{"formula": "HI-adsorbed hydroxylated m-HfO2 (-111) surface, 2.3 bridging and 2.3 terminal OH groups/nm²", "case": "coverage 0.76 per nm², intact", "xc": "r2SCAN+rVV10", "remark": "not checked against measurements; at best metastable, as a reacted form is lower in r2SCAN+rVV10", "energy of adsorption, negative when adsorption is favorable [eV]": -0.56}
{"formula": "gas-phase ion-pair formation e⁻ + i-C3F7I → CF3CICF3⁺ + F⁻ + e⁻", "case": "parent molecule: heptafluoro-2-iodopropane", "xc": "PBE0-D3(BJ)//ωB97X-D3(BJ)", "remark": "not checked against measurements", "thermochemical reaction threshold ΔE(0 K) [eV]": 10.34}
{"formula": "amorphous In-Ga-Zn oxide (In:Ga:Zn = 1:3:6)", "case": "O atom (of a hydroxyl; neighbours Ga at 1.86 Å (which has 4 O), Zn at 1.91 Å (4 O); H at 1.005 Å; 1.0 Å from the defect) at interstitial H (charge +1; as a hydroxyl; nearest metals Zn at 2.4 Å, Ga at 2.5 Å, Zn at 2.6 Å, Zn at 2.8 Å and Zn at 2.9 Å), 1 eV broadening, energy scale calibrated to ZnO's measured peak", "xc": "r2SCAN with a full core hole", "remark": "not checked against measurements; a learned potential made the glass", "peak absorption cross section at the oxygen K edge (1st peak out of 3) [Mb]": 0.87, "maximum cross-section σ_max of O K-edge absorption peak 2 of 3 [Mb]": 1.60, "oxygen K-edge X-ray absorption cross section at peak 3 of 3 [Mb]": 0.45}
{"formula": "single indium atom on free-standing graphene with a V6 hexavacancy (one ring)", "xc": "r2SCAN+rVV10", "remark": "not checked against measurements; the atom falls into the opening, which then holds it; leaving the opening costs more", "activation energy for penetration of the sheet from the site where it lands [eV]": 0.00}
{"formula": "F-43m SiGe containing 8.7×10²⁰ cm⁻³ of In_Ge defects (3.7% of Ge sites)", "case": "ordered alloy, periodic array of neutral dopants, at the undoped r2SCAN lattice, no spin-orbit coupling", "xc": "TASK on r2SCAN geometries", "remark": "not checked against measurements; the Fermi level is uncertain", "εv − εF [eV]": 0.360, "EC − EF [eV]": 1.285}
{"formula": "N adatoms on the Si-terminated (011) surface of IrSi (axes b < a < c)", "case": "1.57 nm² cell", "xc": "rev-vdW-DF2", "remark": "the surface itself rearranges; lies above a mixture of thinner and denser layers in rev-vdW-DF2", "Φ at 2.5 adsorbates per nm² [eV]": 5.24, "average Bader charge per adsorbate at a coverage of 2.5 nm⁻² [e]": -1.66, "Φ at 5.1 adsorbates per nm² [eV]": 5.47, "average Bader charge per adsorbate at a coverage of 5.1 nm⁻² [e]": -1.54}
{"formula": "Os2LaB2", "sg": "Fddd", "case": "r2SCAN structure, axes a < b < c", "xc": "PBEsol + Boltzmann transport with a constant mean free path", "remark": "the same calculation in r2SCAN missed its lab check; the mean Hall coefficient's sign depends on the scattering that is assumed; so anisotropic that a polycrystal's value can lie far from the mean", "initial slope dρ_H/dB of the ordinary Hall resistivity for B ∥ a at 295 K (negative if electron-like) [×10⁻¹⁰ m³/C]": -2.42, "ordinary RH at 295 K (H ∥ b, low-field limit, negative if electron-like) [×10⁻¹⁰ m³/C]": 0.963, "ordinary weak-field Hall coefficient at 295 K with the field along the c axis (negative for electron-like carriers) [×10⁻¹⁰ m³/C]": 3.67, "direction-averaged ordinary low-field Hall coefficient RH at 295 K (negative for electrons) [×10⁻¹⁰ m³/C]": 0.737}
{"formula": "cyclo[CCHCH2CHCHCHCH2CH](ads) + O(ads) → cyclo[CCCH2CHCHCHCH2CH](ads) + OH(ads) on Rh(111)", "xc": "rev-vdW-DF2", "remark": "not checked against measurements", "surface reaction energy ΔE, each adsorbate in its own cell [eV]": 0.17}
{"formula": "adsorbed SiCl2F on the Ni-terminated (100) surface of δ-Ni2Si (axis convention b < a < c)", "xc": "optB88-vdW//rev-vdW-DF2", "remark": "the same calculation in rev-vdW-DF2 missed its lab check", "formation energy (gas-phase reference states: HF, SiH4, HCl, H2) [eV]": -4.42}
{"formula": "GeH4 adsorbed on hydroxylated bixbyite Y2O3(111), with 3.1 bridging OH per nm²", "case": "coverage 0.52 per nm², intact", "xc": "r2SCAN+rVV10", "surface preparation energy (distortion to the adsorption geometry) [eV]": 0.00, "adsorbate contribution to the deformation energy [eV]": 0.00, "interaction energy between the distorted adsorbate and distorted surface [eV]": -0.41, "non-local dispersion part of the adsorption energy [eV]": -0.20, "ΔZPVE upon adsorption [eV]": 0.04, "highest-frequency harmonic mode of the adsorbate [cm^-1]": 2172}
{"formula": "copper (110) surface, bare before adsorption, with 22.3 × 10¹⁴ O atoms/cm² adsorbed", "case": "0.72 nm² cell", "xc": "r2SCAN+rVV10", "remark": "a rebuilt layer, which a real surface needn't reach; r2SCAN+rVV10's magnetism here may be an artefact", "mean net Bader charge before modification, lifted surface Cu atoms bonded to 2 added O atoms [e]": 0.00, "average Bader charge after modification on lifted surface Cu bonded to 2 added O [e]": 0.72, "bond length d_avg before modification (unbroken backbonds to Cu neighbors, lifted surface Cu coordinated to 2 added O) [Å]": 2.488, "⟨d_Cu–Cu⟩ of intact back bonds on the modified surface (lifted surface Cu bearing 2 added O) [Å]": 2.641}
{"formula": "the reaction Al(CH3)2Cl* → Al(CH3)2* + Cl* on W(110)", "xc": "optB88-vdW//rev-vdW-DF2", "remark": "this method puts whole depositions too far uphill", "surface reaction energy ΔE, each adsorbate in its own cell [eV]": -0.26}
{"formula": "SiFClI⁺ → F⁺ + SiClI in the gas phase", "xc": "ωB97M-V//ωB97X-D3(BJ)", "remark": "not checked against measurements", "D(0 K) [eV]": 14.23}
{"formula": "free pair of neutral germanium and krypton atoms", "case": "lowest electronic state found, relative to the separate atoms", "xc": "scalar-relativistic CCSD(T)", "remark": "not checked against measurements", "interaction potential at an internuclear distance of 0.8 Å [eV]": 343.0, "interaction potential at an internuclear distance of 0.9 Å [eV]": 213.4, "interaction potential at an internuclear distance of 1 Å [eV]": 139.2, "interaction potential at an internuclear distance of 1.1 Å [eV]": 93.42, "interaction potential at an internuclear distance of 1.2 Å [eV]": 63.50, "interaction potential at an internuclear distance of 1.3 Å [eV]": 43.35}
{"formula": "H3PO4-mediated hydrolytic Si-O cleavage of SiF3-OB(OH)2 (a cluster representing borosilicate glass) in water", "case": "3 further explicit waters, etchant at 1 mol/L, associative path", "xc": "ωB97M-V/C-PCM//B3LYP-D4", "remark": "this method missed its lab check; in ωB97M-V/SMD it lies below a neighboring minimum, so is no barrier from that side", "G(TS2) − G(separated reactants) for H transfer at 25 °C [kJ mol⁻¹]": 27.5, "G_rel of the 3rd TS (H transfer, T = 25 °C, zero at separated reactants) [kJ mol⁻¹]": 52.9}
{"formula": "non-crystalline InGaZnO4", "case": "In atom (bonded to 6 O; 3.36 Å from the defect) at an O vacancy holding two H (charge 0; as two H on metals; the missing O was bonded to 3 In and 1 Ga; nearest metals Ga at 1.7 Å, In at 2.1 Å, In at 2.3 Å, In at 2.6 Å and Zn at 3.4 Å)", "xc": "r2SCAN meta-GGA", "remark": "not checked against measurements; a learned potential made the glass; with the core hole its sign may differ", "In 1s binding energy shift in the initial-state approximation, relative to the In mean in the pristine film [eV]": -0.09, "In 1s binding energy shift in the initial-state approximation, relative to the same atom without the defect [eV]": -0.09}
{"formula": "second intermediate in the aqueous cleavage of the Si-N bond of Si(OH)3-NHSiH3 (a cluster model of silicon nitride) by HF2⁻ with NH4⁺", "case": "3 further explicit waters, etchant at 1 mol/L, its parts already together, associative path; at this point: adduct", "xc": "ωB97M-V/SMD//B3LYP-D4", "Wiberg bond order between the central Si and the leaving N": 0.37, "central Si atomic charge (IAO) [e]": 1.89, "partial charge on the leaving nitrogen from intrinsic atomic orbital analysis [e]": -0.94, "Si-F Wiberg bond order (new bond)": 0.52}
{"formula": "a-Al2O3 with F at an areal density of 7.2 × 10¹⁴ cm⁻²", "case": "etch step HF(g) → F (on 1 Al) + H (on 1 O) (HF splitting its H-F bond, starting over Al and O), 1.11 nm² cell", "xc": "transition-state theory on rev-vdW-DF2//r2SCAN+rVV10", "remark": "not checked against measurements; one patch of a glass that a learned potential made; the surface is metastable, as it has a lower form", "common logarithm of the rate coefficient in s⁻¹ for crossing the barrier from the adsorbed state at 25 °C": 6.4, "common logarithm of the rate coefficient in s⁻¹ for crossing the barrier from the adsorbed state at 250 °C": 9.3, "common logarithm of the rate coefficient in s⁻¹ for crossing the barrier from the adsorbed state at 600 °C": 10.8}
{"formula": "gas-phase DEA reaction AlH3 + e⁻ → AlH2⁻ + H", "xc": "CCSD(T)//ωB97X-D3(BJ)", "remark": "not checked against measurements", "thermochemical reaction threshold ΔE(0 K) [eV]": 2.48}
{"formula": "argutite (germanium dioxide)", "case": "Zn substituting for Ge, charge -2, atom: Ge with 6 O at 1.81 to 1.93 Å, 2.8 Å from the defect", "xc": "r2SCAN meta-GGA", "QTAIM atomic charge of Ge in the ground state [e]": 2.59, "Δq_Bader(Ge) relative to the pristine bulk [e]": 0.01}
{"formula": "dissociation of gaseous TeO into Te and O atoms", "xc": "PBE0-D3(BJ)//ωB97X-D3(BJ)", "remark": "not checked against measurements", "BDE(0 K) [eV]": 3.68}
{"formula": "amorphous SiO2 with 4.1 OH/nm²", "case": "reaction [C2H3O2]* + Ru(acac)2(CO)2 → [C2H3O2]Ru(acac)2(CO)* + CO (Ru(acac)2(CO)2 = bis(acetylacetonato)dicarbonylruthenium) at a full inhibitor layer of acetic acid (bound by AcOH + OH* → C2H3O2* + H2O; 3.4 per nm²), less one molecule per cell,, 1.45 nm² cell, gas at 10 Pa", "xc": "transition-state theory on ωB97M-V//r2SCAN+rVV10", "remark": "not checked against measurements; an unconfirmed saddle; one patch of a glass that a learned potential made; the separated products may be too high; the slab has a lower form; with estimated vibrations", "log10(r_net / s⁻¹) per site at 150 °C, competing reactions neglected": -17.9, "log10(r_net / s⁻¹) per site at 250 °C, competing reactions neglected": -15.2, "log10(r_net / s⁻¹) per site at 350 °C, competing reactions neglected": -13.3}
{"formula": "pyrrole adsorbed on bare Ir(111)", "case": "coverage 0.98 per nm², intact", "xc": "r2SCAN+rVV10", "shortest interfacial C-Ir bond, adsorbate C to substrate Ir [Å]": 2.12, "shortest interfacial N-Ir bond, adsorbate N to substrate Ir [Å]": 2.14, "largest C-N bond length change, adsorbed minus free molecule [Å]": 0.102, "largest change in carbon-carbon bond length on adsorption [Å]": 0.062, "largest N-H bond length change, adsorbed minus free molecule [Å]": 0.014}
{"formula": "H interstitial defect near the Al2O3–Al0.25Ga0.75N(0001) interface", "case": "3.8 Å into the amorphous Al2O3 from interface 1, the Ga face, (0001), of Al0.25Ga0.75N against Al2O3, bonded to 1 O at charge +1, bonded to 2 Al at charge -1", "xc": "HSE06 hybrid DFT", "remark": "one site in one model; one charge is only metastable; its depth differs with its charge; this method missed its lab check; includes rebonding", "optical (vertical) defect level for charge 0 → +1, referenced to the valence band edge of Al0.25Ga0.75N [eV]": 0.04, "lattice relaxation energy following the vertical 0 → +1 transition [eV]": 4.58, "mass-weighted atomic displacement on charge capture or emission, ΔQ (+1/0) [amu^½ Å]": 4.0}